Simulation summary

| crystal | space group | observed | theory | result |
|---|---|---|---|---|
| Al8 C7 Hf1 | R3m | - | r2SCAN | density 4.26 g cm⁻³; energy above the convex hull of competing phases 107 meV per atom; cohesive energy of the solid 5.75 eV per atom; Fermi-level density of states 0.16 per eV per atom |
| K2 O9 Si4 | P-1 | K2 O9 Si4 (phase not stated): density = 2.335 g/cm³ | r2SCAN | density 2.12 g cm⁻³; energy above the convex hull of competing phases 21 meV per atom; cohesive energy of the solid 5.88 eV per atom |
| Mg1 N4 Ti3 | Cmmm | - | r2SCAN | density 4.87 g cm⁻³; energy above the convex hull of competing phases -2 meV per atom; cohesive energy of the solid 6.13 eV per atom; Fermi-level density of states 0.31 per eV per atom |
| α-quartz SiO<sub>2</sub> | P3<sub>2</sub>21 | density = 2.65 g/cm³ (α-quartz (low quartz)) | r2SCAN+U | density 2.63 g cm⁻³ |